Q: What does PBE0-D3(BJ) give for the gas-phase reaction ZnMe(NEtMe) → Zn(NEtMe) + Me (remark: the same calculation in ωB97M-V missed its lab check)?
A: The bond dissociation enthalpy at 298 K is 307.8 kJ/mol and the reaction entropy at 298 K and 1 bar is 151 J/(mol K).

Task: estimate the CCSD(T)//PBE0-D3(BJ) result for the gas-phase reaction BMe(NH2)2 → BMe(NH2) + NH2 (remark: not checked against measurements).
Answer: bond dissociation enthalpy at 298 K 528.4 kJ/mol

Task: estimate the ωB97M-V//PBE0-D3(BJ) result for the gas-phase reaction PMe2(NEt2) → PMe2 + NEt2 (remark: not checked against measurements).
Answer: bond dissociation enthalpy at 298 K 290.3 kJ/mol, Gibbs energy of reaction at 298 K and 1 bar 233 kJ/mol, Gibbs energy of reaction at 500 K and 1 bar 194 kJ/mol and Gibbs energy of reaction at 700 K and 1 bar 155 kJ/mol

Task: estimate the r2SCAN-D4//PBE0-D3(BJ) result for the gas-phase reaction BCl3(NHMe2) → BCl3 + HNMe2 (remark: this method missed its lab check).
Answer: bond dissociation enthalpy at 298 K 127.7 kJ/mol

Task: estimate the ωB97M-V//PBE0-D3(BJ) result for the gas-phase reaction GeF4(py) → GeF4 + pyridine (py: pyridine) (remark: not checked against measurements).
Answer: bond dissociation enthalpy at 298 K 77.1 kJ/mol, Gibbs energy of reaction at 298 K and 1 bar 34 kJ/mol, Gibbs energy of reaction at 500 K and 1 bar 3 kJ/mol and Gibbs energy of reaction at 700 K and 1 bar -28 kJ/mol

Task: estimate the PBE0-D3(BJ) result for the gas-phase reaction Ti(OSiMe3)4 → Ti(OSiMe3)3 + OSiMe3 (remark: not checked against measurements).
Answer: bond dissociation enthalpy at 298 K 479.8 kJ/mol and reaction entropy at 298 K and 1 bar 243 J/(mol K)

Q: What does r2SCAN-D4//PBE0-D3(BJ) give for the gas-phase reaction MoF5I → MoF5 + I?
A: The bond dissociation enthalpy at 298 K is 107.9 kJ/mol.

Q: What does PBE0-D3(BJ) give for the gas-phase reaction P(SiMe3)3 → P(SiMe3)2 + SiMe3?
A: The bond dissociation enthalpy at 298 K is 324.6 kJ/mol and the reaction entropy at 298 K and 1 bar is 212 J/(mol K).

Q: What does ωB97M-V//PBE0-D3(BJ) give for the gas-phase reaction W(tBu)F5 → WF5 + tBu?
A: The bond dissociation enthalpy at 298 K is 162.2 kJ/mol, the Gibbs energy of reaction at 298 K and 1 bar is 97 kJ/mol, the Gibbs energy of reaction at 500 K and 1 bar is 53 kJ/mol and the Gibbs energy of reaction at 700 K and 1 bar is 10 kJ/mol.

Task: estimate the PBE0-D3(BJ) result for the gas-phase reaction TiCl2(OH)2 → TiCl2(OH) + OH (remark: not checked against measurements).
Answer: bond dissociation enthalpy at 298 K 415.6 kJ/mol and reaction entropy at 298 K and 1 bar 156 J/(mol K)

Q: What does r2SCAN-D4//PBE0-D3(BJ) give for the gas-phase reaction CrBr2 → CrBr + Br?
A: The bond dissociation enthalpy at 298 K is 311.6 kJ/mol.

Q: What does ωB97M(2)//PBE0-D3(BJ) give for the gas-phase reaction Mo(OMe)5 → Mo(OMe)4 + OMe (remark: not checked against measurements; a ground state's spin is unsure)?
A: The bond dissociation enthalpy at 298 K is 305.0 kJ/mol.

Task: estimate the r2SCAN-D4//PBE0-D3(BJ) result for the gas-phase reaction SnCl3(StBu) → SnCl3 + StBu (remark: not checked against measurements).
Answer: bond dissociation enthalpy at 298 K 260.0 kJ/mol

Q: What does ωB97M(2)//PBE0-D3(BJ) give for the gas-phase reaction Rh(Me-amd)3 → Rh(Me-amd)2 + Me-amd (Me-amd: N,N'-dimethylacetamidinato) (remark: not checked against measurements)?
A: The bond dissociation enthalpy at 298 K is 258.6 kJ/mol.

Q: What does PBE0-D3(BJ) give for the gas-phase reaction V(CF3)Cl3 → VCl3 + CF3?
A: The bond dissociation enthalpy at 298 K is 138.9 kJ/mol and the reaction entropy at 298 K and 1 bar is 173 J/(mol K).

Task: estimate the ωB97M(2)//PBE0-D3(BJ) result for the gas-phase reaction SnMe3(OPh) → SnMe3 + OPh (remark: not checked against measurements).
Answer: bond dissociation enthalpy at 298 K 296.8 kJ/mol